rev-vdW-DF2 with spin-orbit coupling gives a 4-layer stack of WS2 in AbA CaC AbA BaB stacking (sites lettered from the bottom, anions in capitals) (remark: not checked against measurements) a valence band edge Ev at the zone centre relative to the vacuum above the top surface of -5.401 eV, a proportion of the valence-band-edge state localised in layer 1 from the bottom of 9 %, a proportion of the valence-band-edge state localised in layer 2 from the bottom of 35 %, a proportion of the valence-band-edge state localised in layer 3 from the bottom of 43 %, a proportion of the valence-band-edge state localised in layer 4 from the bottom of 12 % and a conduction band edge Ec at 0.53 of the Γ–K distance from the zone center, relative to the vacuum level on the upper side of -4.397 eV.
rev-vdW-DF2 predicts that a parallel bilayer of ZrS2 on H-MoTe2 in AbA BcA stacking (sites labeled bottom to top, uppercase for anions and lowercase for cations, strained to the same lattice parameter) (remark: not checked against measurements; rough, as the gap is nearly or fully closed) has a VBM relative to the vacuum level above of -5.609 eV and an energy of the conduction band bottom with the top-side vacuum level set to zero of -5.614 eV.
rev-vdW-DF2 predicts that 5-layer MoS2 with AbA BcB AbA BaB AcA stacking (site order: bottom to top, uppercase = anion) (remark: not checked against measurements) has a VBM relative to the vacuum level above of -5.572 eV and an energy of the conduction band bottom with the top-side vacuum level set to zero of -4.634 eV.
r²SCAN+rVV10 predicts that a 5-layer stack of WSe2 in AbA BaB CbC BcB CbC stacking (site order: bottom to top, uppercase = anion) (remark: not checked against measurements) has a valence band edge Ev at the zone centre relative to the vacuum above the top surface of -5.050 eV, a proportion of the valence-band-edge state localised in layer 1 from the bottom of 10 %, a proportion of the valence-band-edge state localised in layer 2 from the bottom of 37 %, a proportion of the valence-band-edge state localised in layer 3 from the bottom of 34 %, a proportion of the valence-band-edge state localised in layer 4 from the bottom of 16 % and a proportion of the valence-band-edge state localised in layer 5 from the bottom of 3 %.
rev-vdW-DF2 with spin-orbit coupling predicts that 3R-type bilayer BN with stacking sequence Ab-Bc (out-of-plane pressure of 2 GPa, stacking labeled bottom to top, anions in uppercase) (remark: not checked against measurements) has an absolute K-point VBM position (referenced to the vacuum above) of -5.868 eV, a proportion of the valence-band-edge state localised in layer 1 from the bottom of 100 %, a proportion of the valence-band-edge state localised in layer 2 from the bottom of 0.00 %, a CB edge position (M point) vs. top vacuum level of -1.472 eV, a layer-resolved CBM weight (layer 1, numbered bottom to top) of 34 % and a layer-resolved CBM weight (layer 2, numbered bottom to top) of 66 %.
r²SCAN+rVV10 gives a stack of α-In2Se3 (fourfold side down), α-In2Se3 (fourfold side up) and α-In2Se3 (fourfold side down) (bottom to top) in AbBcA BcAaB AbBcA stacking (site order: bottom to top, uppercase = anion) (remark: not checked against measurements) a valence-band maximum (VBM) aligned to the vacuum above the slab (at a fraction 0.30 of the Γ→M line) of -6.665 eV, a proportion of the valence-band-edge state localised in layer 1 from the bottom of 50 %, a proportion of the valence-band-edge state localised in layer 2 from the bottom of 50 %, a proportion of the valence-band-edge state localised in layer 3 from the bottom of 0.00 %, a CBM at Γ vs. vacuum (top surface) of -5.803 eV and a layer-resolved CBM weight (layer 1, numbered bottom to top) of 15 %.
r²SCAN+rVV10 predicts that a 5-layer stack of MoSe2 in AbA CaC AbA CaC AbA stacking (sites lettered from the bottom, anions in capitals) (remark: not checked against measurements) has a valence band edge Ev at the zone centre relative to the vacuum above the top surface of -5.251 eV, a proportion of the valence-band-edge state localised in layer 1 from the bottom of 5 %, a proportion of the valence-band-edge state localised in layer 2 from the bottom of 24 %, a proportion of the valence-band-edge state localised in layer 3 from the bottom of 41 %, a proportion of the valence-band-edge state localised in layer 4 from the bottom of 24 % and a proportion of the valence-band-edge state localised in layer 5 from the bottom of 5 %.
r²SCAN+rVV10 predicts that 1L-MoSe2 on polar 1L-CuBiP2Se6 ((2×2) on (1×1), polar sheet strained to be commensurate, its out-of-plane polarisation away from the MoSe2 stacked on its non-Cu side) (remark: not checked against measurements) has a valence band maximum relative to the vacuum above (at K in the supercell's folded zone) of -5.579 eV, a proportion of the valence-band-edge state localised in layer 1 from the bottom of 0.00 %, a proportion of the valence-band-edge state localised in layer 2 from the bottom of 100 %, a conduction-band minimum (CBM) at Γ in the folded zone, measured from the upper vacuum level of -4.383 eV, a layer-resolved CBM weight (layer 1, numbered bottom to top) of 98 % and a layer-resolved CBM weight (layer 2, numbered bottom to top) of 2 %.
HSE06 on r²SCAN+rVV10 geometries gives a bilayer of α-In2Se3-type Ga2S3 (fourfold side down) in AbBcA CaAbC stacking (sites lettered from the bottom, anions in capitals) (remark: not checked against measurements) a valence-band maximum (VBM) aligned to the vacuum above the slab (at a fraction 0.31 of the Γ→M line) of -7.509 eV, a proportion of the valence-band-edge state localised in layer 1 from the bottom of 0.00 %, a proportion of the valence-band-edge state localised in layer 2 from the bottom of 100 %, a CB edge position (M point) vs. top vacuum level of -6.416 eV, a layer-resolved CBM weight (layer 1, numbered bottom to top) of 99 % and a layer-resolved CBM weight (layer 2, numbered bottom to top) of 1 %.
LDA gives a bilayer of WSSe (Se-W-S from the bottom) on WSe2 in AbA BcB stacking (sites lettered from the bottom, anions in capitals, strained to a common lattice) (remark: not checked against measurements) a VBM relative to the vacuum level above of -5.882 eV and an energy of the conduction band bottom with the top-side vacuum level set to zero of -4.603 eV.
r²SCAN+rVV10 predicts that a bilayer of α-In2Se3-type In2S3 (fourfold side down) in AbBcA CaAbC stacking (site order: bottom to top, uppercase = anion) (remark: not checked against measurements; rough, as the gap is nearly or fully closed; a layer's own planes slip at some shifts, so it may keep its form only by symmetry) has a valence-band maximum (VBM) aligned to the vacuum above the slab (at a fraction 0.25 of the Γ→M line) of -7.409 eV, a proportion of the valence-band-edge state localised in layer 1 from the bottom of 0.00 %, a proportion of the valence-band-edge state localised in layer 2 from the bottom of 100 %, a CBM at Γ vs. vacuum (top surface) of -7.308 eV, a layer-resolved CBM weight (layer 1, numbered bottom to top) of 96 % and a layer-resolved CBM weight (layer 2, numbered bottom to top) of 4 %.
PBEsol with spin-orbit coupling predicts that a single NbOCl2 sheet adopting the NbOI2 crystal structure (at +2% strain along the halogen-bridged axis with the other axis held, relaxed from a polar start) (remark: not checked against measurements) has a valence band maximum relative to the vacuum above (at X) of -5.917 eV and an EC(Y) − E_vac,top of -5.175 eV.
HSE06 on r²SCAN+rVV10 geometries predicts that monolayer PtSe2 on a polar monolayer of α-In2Se3-type Ga2S3 (1×1 on 1×1 cells, the polar layer strained to fit, the polar layer's dipole towards PtSe2, which lies on its fourfold side) (remark: not checked against measurements) has a valence band edge Ev at the zone centre relative to the vacuum above the top surface of -6.107 eV, a proportion of the valence-band-edge state localised in layer 1 from the bottom of 0.00 %, a proportion of the valence-band-edge state localised in layer 2 from the bottom of 100 %, a conduction band minimum (CBM) relative to the top-side vacuum level, at 0.44 of the way from Γ to M of -4.141 eV, a layer-resolved CBM weight (layer 1, numbered bottom to top) of 3 % and a layer-resolved CBM weight (layer 2, numbered bottom to top) of 97 %.
r²SCAN+rVV10 gives monolayer GaSe-type AlS on a polar monolayer of CuInP2S6 (√3×√3 on 1×1 cells, rotated by 30°, the polar layer strained to fit, the polar layer's dipole towards GaSe-type AlS, which lies on its side with the Cu) (remark: not checked against measurements) a valence band maximum relative to the vacuum above (at Γ in the supercell's folded zone) of -6.029 eV, a proportion of the valence-band-edge state localised in layer 1 from the bottom of 100 %, a proportion of the valence-band-edge state localised in layer 2 from the bottom of 0.00 %, a conduction band minimum relative to the vacuum above (at M in the supercell's folded zone) of -4.039 eV, a layer-resolved CBM weight (layer 1, numbered bottom to top) of 3 % and a layer-resolved CBM weight (layer 2, numbered bottom to top) of 97 %.
rev-vdW-DF2 gives a 3-layer stack of MoSi2N4 in AbBcBbA CaAbAaC AcCbCcA stacking (site order: bottom to top, uppercase = anion) (remark: not checked against measurements) a VBM relative to the vacuum level above of -5.516 eV and an energy of the conduction band bottom with the top-side vacuum level set to zero of -3.967 eV.
optB86b-vdW predicts that an antiparallel bilayer of GaS on H-MoTe2 in AbA BaaB stacking (sites labeled bottom to top, uppercase for anions and lowercase for cations, strained to the same lattice parameter) (remark: not checked against measurements) has a VBM relative to the vacuum level above of -5.094 eV and an energy of the conduction band bottom with the top-side vacuum level set to zero of -4.013 eV.
rev-vdW-DF2 with spin-orbit coupling gives an antiparallel bilayer of InSe in AbbA BaaB stacking (site order: bottom to top, uppercase = anion) (remark: not checked against measurements) a highest valence-band energy minus the top-side vacuum energy, at 0.19 of the way from the Γ point to the K point of -5.840 eV, a proportion of the valence-band-edge state localised in layer 1 from the bottom of 50 %, a proportion of the valence-band-edge state localised in layer 2 from the bottom of 50 %, a CBM at Γ vs. vacuum (top surface) of -4.878 eV, a layer-resolved CBM weight (layer 1, numbered bottom to top) of 50 % and a layer-resolved CBM weight (layer 2, numbered bottom to top) of 50 %.
LDA gives a bilayer of WSSe (S-W-Se from the bottom) on MoSe2 in AbA BaB stacking (sites lettered from the bottom, anions in capitals, strained to a common lattice) (remark: not checked against measurements) a VBM relative to the vacuum level above of -4.723 eV and an energy of the conduction band bottom with the top-side vacuum level set to zero of -3.662 eV.
rev-vdW-DF2 gives a 60°-aligned WSe2 (bottom)/MoSe2 (top) heterobilayer with stacking order AbA-BaB (sites labeled bottom to top, uppercase for anions and lowercase for cations, strained to the same lattice parameter) (remark: not checked against measurements) a VBM relative to the vacuum level above of -5.316 eV and an energy of the conduction band bottom with the top-side vacuum level set to zero of -4.103 eV.